Formula & Symmetry & Case & Theory & Result \\
\hline
monoclinic Sc$_{2}$O$_{2}$(SeO$_{3}$) & P2$_{1}$/c & - & r²SCAN+rVV10 & formation energy from the elements -2.80 eV per atom \\
triclinic TcCCl$_{7}$ & P$\bar{1}$ & - & r²SCAN+rVV10 & formation energy from the elements -0.71 eV per atom \\
SrW2O7 & P1 & - & DFT-r2SCAN & crystal density 6.57 g/cm³; decomposition energy (negative if stable) 39 meV per atom; cohesive energy (E$_{coh}$) 6.38 eV per atom; density of states at the Fermi level 0.08 per eV per atom \\
Na2CuO2 & Immm & start: HSE06 & G₀W₀@HSE06 & E$_{g}$ (G0W0/HSE06) 3.47 eV; smallest same-spin direct gap from G0W0 on top of HSE06 3.59 eV; CBM exchange splitting (G0W0, HSE06 starting point) 0.00 eV; energy separation between spin-up and spin-down valence band maxima from one-shot GW on HSE06 0.00 eV \\